r²SCAN+rVV10 predicts that the reaction Zr-O + H2O → Zr-OH + H-O of one molecule with one Zr-O bond in vitreous ZrO2 (before reaction, molecule adjacent to a single bond of length 2.01 Å selected for low TS energy, target Zr bound to 7 O, departing O bound to 2 Zr with a bond angle of 150°) (remark: a learned potential made the glass; other bonds change too) has a distance from the attacked Zr to the leaving O of 2.13 Å, a distance from the attacked Zr to the molecule's O of 2.55 Å, a distance from the molecule's O to the transferred H of 1.05 Å and a distance from the leaving O to the transferred H of 1.38 Å.